compound & space group & system & experiment & method & result \\
\hline
Li2SiS3 & Cmc21, no. 36 & 4 GPa & - & DSH & calculated smallest direct gap 5.275 eV \\
cesium silver cadmium oxide CsAgCdO2 & C2/m, no. 12 & - & - & N12 & calculated smallest direct gap 0.246 eV \\
strontium calcium iodide SrCaI4 & P2/m, no. 10 & ε_biax = -2% in the (100) plane & - & r2SCAN+D3(BJ) & calculated smallest direct gap 4.041 eV \\
gold tantalum telluride Au3TaTe4 & P-43m, no. 215 & - & - & HSE06 & calculated smallest direct gap 1.994 eV \\
BaAl2O4 & Ama2 & +2% biaxial strain in the (001) plane & unstrained BaAl2O4 (P63): band gap = 5.8 eV (approximate) & HSE06 & calculated smallest direct gap 5.531 eV \\
Ag3AlGa2O6 & C2/m & +2% uniaxial strain along [001] & - & DD-r2SCANH & calculated smallest direct gap 2.951 eV \\
Mg2SnSiP4 & I-4 & - & - & LDA & calculated smallest direct gap 1.591 eV \\
perovskite bismuth indate & Pna21, no. 33 & ε_biax = -1.2% in the (001) plane & - & r2SCAN & calculated smallest direct gap 3.611 eV \\
Li2SrI4 & C2/m & on the lattice of Li2CaI4 & - & evGW0@r2SCAN & calculated smallest direct gap 6.641 eV \\
tritin tetranitride & R-3m, no. 166 & - & Sn3N4 (γ, spinel, Fd-3m): band gap = 1.6 eV (direct, approximate) & HSE06 & calculated smallest direct gap 1.262 eV; directionally averaged hole effective mass (harmonic mean) 0.307 m₀ \\
magnesium lead zinc telluride MgPb5ZnTe7 & R3m, no. 160 & in the MgCd5ZnTe7 lattice & - & PBEsol+U & calculated smallest direct gap 0.689 eV \\
Zn3Ca2Se3TeS & Cm, no. 8 & - & - & HSE06 & calculated smallest direct gap 2.066 eV \\
barium hafnium selenide Ba2HfSe4 & I4/mmm, no. 139 & ε_biax = +0.5% in the (001) plane & - & HSE06 & calculated smallest direct gap 1.393 eV; elastic strain energy 0.536 meV per atom; mean biaxial stress (tension positive) 0.544 GPa \\
CdGePSb & I212121, no. 24 & in the CdGePAs lattice & - & r2SCAN+rVV10 & calculated smallest direct gap 0.562 eV \\
strontium copper oxide SrCu2O2 & I41/amd, no. 141 & +2% uniaxial deformation along [001] & unstrained SrCu2O2 (I41/amd): band gap = 3.3 eV (298 K) & r2SCAN & calculated smallest direct gap 2.090 eV \\
CdPbSrO2ICl & Cm, no. 8 & - & - & r2SCAN & calculated smallest direct gap 3.474 eV \\